DFT results

Calculations on BaBiGaO4 (P21/m) with r²SCAN yield an E_form of -2.07 eV/atom.
With r2SCAN+rVV10, we obtain for P4S6 (tetraphosphorus hexasulfide) (P21/m) an E_form of -0.20 eV/atom. Experiment gives P2S3 (phase not stated) a formation enthalpy of -19.2 kcal/mol, or -0.167 eV/atom (relative to white phosphorus).